| compound | space group | functional | result |
|---|---|---|---|
| Ag2CdO4 | No. 88 | DFT (r2SCAN) | bulk over shear modulus 2.72; longitudinal sound speed 4.94 km/s; transverse sound speed 2.46 km/s; mean sound speed 2.76 km/s; Debye temperature 355 K; minimum lattice thermal conductivity 1.0 W/(m K) |
| CsRbPbBr4 | I4mm | r2SCAN+rVV10 | nearest neighbours (Pb–Br) 2.92 Å; nearest neighbours (Rb–Br) 3.36 Å; nearest neighbours (Cs–Br) 3.46 Å |